compound  case  functional  remark  E_ads before reaction (negative = bound) [eV]  E(product, best site found) − E(separated reactants) [eV]
bare rutile TiO2(110)  reaction AlMe3 → AlMe2* + Me* (dissociative adsorption), 1.15 nm² cell  rev-vdW-DF2//r²SCAN+rVV10  not checked against measurements; sensitive to the slab's thickness  -1.26  -1.95